Calculated properties

1. amorphous InGaZnO4, In atom (with a share of the trapped electrons; neighbours O at 2.21, 2.25, 2.26 and 2.28 Å; nearest metal In at 2.83 Å; 1.59 Å from the defect) at an O vacancy with one H 3.5 Å away (charge -1; as H on metal; the missing O was bonded to 3 In and 1 Ga; the metals nearest to the vacant site are In at 1.6 Å, In at 1.8 Å, In at 2.2 Å, Zn at 3.5 Å and Ga at 3.6 Å): r2SCAN (remark: such values missed their lab check, which had only other elements; a learned potential made the glass; metals trap two of the electrons, and in HSE06 such forms are almost never as stable as charge +1) quadrupole coupling C_Q of ¹¹⁵In -202 MHz, field-gradient asymmetry η 0.47
2. ferroelectric orthorhombic hafnium oxide, C substituting for O next to Y substituting for Hf, charge -1, at a 4-fold site of O, C1 symmetry: PBEsol at r²SCAN's lattice bond length C-O (at the defect) 1.575 Å
3. α-quartz silica (P3221), As substituting for Si next to Sn substituting for Si, charge 0, spin 1/2, about C1 symmetry: HSE06 (remark: this charge is never the stable one) net spin on all the As atoms 0.43 electrons, net spin on all the O atoms 0.55 electrons, net spin on all the Si atoms 0.02 electrons, net spin on all the Sn atoms 0.00 electrons
4. sapphire (alumina), N substituting for O next to the Cu interstitial, charge +1, spin 1/2, about C1 symmetry, nucleus: O with 4 Al at 1.92 to 2.09 Å and 1 Cu at 2.04 Å, 2.04 Å from the atom with the most spin, mean of 2 alike: r²SCAN on HSE06 geometries quadrupole coupling eQVzz/h of ¹⁷O 1.74 MHz, net spin on the atom (in its Voronoi cell) 0.032 electrons
5. O2* dissociation to 2 O* on Ir(211) pre-covered with 9.1 O atoms/nm², 1.09 nm² cell: harmonic transition-state theory on RPBE//rev-vdW-DF2 (remark: the layer has a lower arrangement that the search missed; the layer rearranges into a higher form than its reference, and a lower one may exist; the search may have missed a lower arrangement of the layer; any barrier to entering the layer is left out) log10 of the reaction probability per collision from the gas (300 °C, if the layer doesn't block it) -5.7
6. monoclinic ZrO2 (P21/c), Ga on Zr's site next to Ta on Zr's site, charge -1, spin 1/2, about C1 symmetry, nucleus: Zr with 7 O at 2.04 to 2.28 Å, 3.42 Å from the atom with the most spin: DD-PBE0 on HSE06 geometries net spin on the atom (in its Voronoi cell) 0.007 electrons
7. reaction MoCp2Cl2* + O* → MoCpCl2* + cyclo[CH(O)CHCHCHCH]* on Mo(110) precovered with 9.1 O per nm², 1.75 nm² cell: r²SCAN+rVV10//rev-vdW-DF2 (remark: the same calculation in rev-vdW-DF2 missed its lab check on clean surfaces' barriers; the barrier may be far too high, as the path may not begin at the reactant's lowest pose; the clean surface was searched harder than the layer; only an estimate, as no saddle converged; it binds differently on the clean surface; the clean surface's cell may differ in width; the clean surface's value is doubtful) energy of the transition state less that on the clean surface, both relative to the gas 1.36 eV
8. rock salt ZnO with La on 4.17% of the cation sites and compensating vacancies on 2.08% of the cation sites, stress-free, one quasi-random Zn45La2O48 cell: HSE06 on r²SCAN+rVV10 geometries (remark: the same calculation in r2SCAN+rVV10 missed its lab check) energy relative to the wurtzite phase 247.2 meV per formula unit
9. cubic indium oxide, Os substituting for In, charge +1, spin 1, on the In site with 6 O at a mean 2.18 Å, about Ci symmetry, nucleus: In with 6 O at 2.12 to 2.29 Å, 3.35 Å from the atom with the most spin, mean of 2 alike: HSE06 (remark: the isotropic part lacks core polarization) principal ¹¹⁵In hyperfine value (smallest in size) 106 MHz, principal ¹¹⁵In hyperfine value (middle in size) 106 MHz, principal ¹¹⁵In hyperfine value (largest in size) 116 MHz
10. Si (silicon), substitutional Se impurity next to the H interstitial, charge 0, spin 1/2, about C3v symmetry: DD-PBE0 on HSE06 geometries (remark: the cell is far too small for this state) net spin on all the H atoms 0.01 electrons, net spin on all the Se atoms 0.04 electrons, net spin on all the Si atoms 0.95 electrons
11. amorphous In-Ga-Zn-O (In:Ga:Zn = 1:4:1), O atom (neighbours Ga at 1.81 Å (which has 4 O), Ga at 1.92 Å (6 O), Ga at 1.94 Å (5 O)), defect-free, quenched sample 4: HSE06 ΔSCF on r²SCAN geometries (remark: not checked against measurements; a learned potential made the glass) core-level O 1s binding-energy shift (relative to its element's mean in the defect-free film) 0.17 eV
12. rutile titanium dioxide, Ir substituting for Ti, net spin 3 μB at charge +2 and 2 μB at charge +1: r2SCAN (remark: depends on the cell's size; such values missed their lab check) emission width at 0 K (electron capture at charge +2) 0.52 eV